DFT results

Q: What does DFT (PBEsol) give for O vacancy transport along the (111) twin in m-HfO2 (charge state q = +2) (remark: the same calculation in r2SCAN missed its lab check; no finite-size charge correction; the two grains differ in potential)?
A: The Em along [1-10] is 1.88 eV, the Em in the plane, perpendicular to [1-10] is 1.88 eV and the lowest-direction migration energy relative to bulk is 1.11 eV.